Calculated properties

Within DFT (PBEsol), Ag incorporated on the Zn sublattice in Al2CeZn2 (space group I4/mmm) (site fraction 1/10) is found to have a density of states within about 0.4 eV of the Fermi energy of 2.140 states/eV per atom and a largest atomic spin magnetic moment of 0.583 μB.
Within DFT (PBEsol), the (100) surface of Zr5In (space group Cmmm) (6.6 Å film) is found to have a calculated Eg of 0.00 eV.